Compound; Case; Method; Remark; Result
a-SiO_x with x = 1.5 (simulation cell: Si44O66); reaction Si-O + NH3 → Si-NH2 + H-O of one molecule with one Si-O bond, Si–O site (1.63 Å, chosen for a low product energy), transition state: attacked Si bonded to 4 O, leaving O to 2 Si, angle 153° relative to the bond; r2SCAN+rVV10; the glass is a bond-switching model; "imaginary wavenumber with the rest of the glass held still 180 cm-1; distance from the attacked Si to the leaving O 2.42 Å; distance from the attacked Si to the molecule's N 1.84 Å; distance from the molecule's N to the transferred H 1.09 Å; distance from the leaving O to the transferred H 1.52 Å"
MoI dissociation (MoI* → Mo* + I*) on Mo3Si(110), Si terminated, at an Si precoverage of 11.8 per nm²; supercell area of 1.35 nm²; harmonic transition-state theory on RPBE//rev-vdW-DF2; "the surface itself rearranges; the barrier may be too high, as the path starts above the reactants' lowest state"; "log10 of the forward rate constant in s⁻¹ (200 °C) 6.8; log10 of the forward rate constant in s⁻¹ (300 °C) 7.7; log10 of the forward rate constant in s⁻¹ (400 °C) 8.4; log10 of the backward rate constant in s⁻¹ (300 °C, per site at unit coverages) 9.6"
reaction HOCl + GeH(GeH3)3 → HCl + GeH(GeH3)2(OGeH3) in aqueous solution; un-ionized molecules at 1 M in pure water, without explicit solvation; ωB97M-V/C-PCM//B3LYP-D4; checked against only a few measurements; Gibbs energy of reaction at 25 °C -246.4 kJ/mol
bare Mo(110) surface; "band of the C-H stretch of CH bonded to two C and two Mo (the lower in wavenumber of 2 such; one mode per cell) at the reacting site after the step aniline → NHPh* + H* (aniline dissociates at a bond to H), 1.1 nm² surface cell"; PBEsol; "not checked against measurements; the product may have lower forms"; infrared intensity (per cell, field normal to the surface) 0.0 km/mol